Simulation summary

| compound | symmetry | theory | energy of formation [eV per atom] |
|---|---|---|---|
| LaSn2TaO6 | C2/m | DFT-PBEsol | -2.37 |